DFT results

Task: estimate the r²SCAN result for rhombohedral ReZn (R-3m, rhombohedral).
Answer: enthalpy of formation 0.24 eV per atom